[r²SCAN] YSc3 (Cmcm): electrons per atom (filled shells, Y 4d) = 2.3, band centre from the Fermi level (filled shells, Y 4d) = -1.11 eV, electrons per atom (filled shells, Sc 3d) = 1.8, band centre from the Fermi level (filled shells, Sc 3d) = -0.92 eV